compound; case; theory; remark; result
CH3CHI on Cl-precovered Ir(111) (7.8 Cl/nm²); lateral cell area: 1.03 nm²; r2SCAN+rVV10//rev-vdW-DF2; "the same calculation in rev-vdW-DF2 missed its lab check on clean surfaces; the search may have missed a lower arrangement of the layer"; formation energy (gas-phase references: CH4, HI, H2) 1.74 eV
Ni(tmeda) adsorbed on Al-terminated Ni2Al3(10-11); tmeda: tetramethylethylenediamine; rev-vdW-DF2; this method missed its lab check; formation energy relative to Ni(s), CH4(g), NH3(g) and H2(g) 3.85 eV
interstitial H near the interface of amorphous SiO2 on β-Ga2O3(-201); 0.1 Å into the β-Ga2O3 from interface 2, bonded to 1 O at charge +1, bonded to 1 Ga at charge -1, Fermi level at the VBM of β-Ga2O3, against H2 molecules; HISS; "one site in one model; not checked against measurements"; formation energy of the defect with charge q = +1 -4.95 eV
an O vacancy in amorphous In-Sn oxide (In:Sn = 5:1); mean over sites, Fermi level at the conduction band minimum, against ½O2; HSE06 (relaxed in HSE06); "a learned potential made the glass; not checked against measurements; some of its traps are shallow in r2SCAN, and may ionise in a larger cell; at some sites another trap is over 1 eV lower"; formation energy at charge 0 3.29 eV